First-principles data

We ran r2SCAN+rVV10 on the (103) surface of TlAgTe2 (P4/nmm) and found that its work function φ is 4.91 eV.

When a (110)-oriented orthorhombic Mg$_{3}$NiRh$_{2}$ surface (Cmmm, no. 65) is calculated with r²SCAN, the work function φ is 3.90 eV.

We ran r²SCAN on a (120)-oriented tetragonal GeTi$_{2}$Zr surface (P4$_{2}$/n, no. 86) and found that its work function φ is 3.48 eV.

When the (21-30) surface of Lu2CoAl3 (P63/mmc) is calculated with r²SCAN, the work function φ is 3.63 eV.

We ran GGA-PBEsol on a (01$\bar{1}$1)-oriented trigonal Ga$_{2}$GeNi$_{2}$ surface (P$\bar{3}$m1, no. 164) (non-spin-polarized) and found that its work function φ is 4.32 eV.

When a (103)-oriented orthorhombic GeIr$_{2}$Sm$_{2}$ surface (Immm, no. 71) is calculated with r²SCAN, the work function φ is 3.30 eV.

We ran r2SCAN+rVV10 on the (010) surface of La3Bi2Te (Immm) and found that its work function φ is 3.09 eV.

We ran r²SCAN on a (0001)-oriented rhombohedral Mg$_{2}$Ni$_{9}$Pr surface (R$\bar{3}$m, no. 166) and found that its work function φ is 3.53 eV.

When a (10$\bar{1}$3)-oriented trigonal EuLa$_{2}$O$_{3}$ surface (P$\bar{3}$m1, no. 164) is calculated with r2SCAN+rVV10, the work function φ is 2.74 eV.

When a (01$\bar{1}$2)-oriented rhombohedral Au$_{7}$Ba$_{12}$Mg surface (R$\bar{3}$, no. 148) is calculated with r²SCAN, the work function φ is 2.24 eV.

We ran r²SCAN on a (10$\bar{1}$0)-oriented hexagonal ordered Sc$_{1.5}$In$_{0.5}$N surface (P6$_{3}$/mmc, no. 194) and found that its work function φ is 3.24 eV.

We ran r²SCAN on the (20-1) surface of Mg3Pd7As4 (C2/m) and found that its work function φ is 4.41 eV.

We ran r²SCAN on a (10$\bar{1}$0)-oriented hexagonal Bi$_{2}$Er$_{3}$Ho$_{3}$Mn surface (P$\bar{6}$2m, no. 189) and found that its work function φ is 3.35 eV.

We ran r²SCAN on the (013) surface of Fe2CuGe2 (Pmma) and found that its work function φ is 4.57 eV.

When a (101)-oriented tetragonal InNi$_{2}$Ti$_{2}$ surface (P4$_{2}$/mnm, no. 136) (non-spin-polarized) is calculated with r²SCAN, the work function φ is 4.08 eV.

When a (10$\bar{1}$)-oriented monoclinic GeSc$_{3}$Se$_{2}$ surface (C2/m, no. 12) is calculated with r2SCAN+rVV10, the work function φ is 3.48 eV.